compound  symmetry  method  harmonic average of the effective mass of holes over crystal directions [m_0]
cubic NiLuLiSi  F-43m  EV93  0.317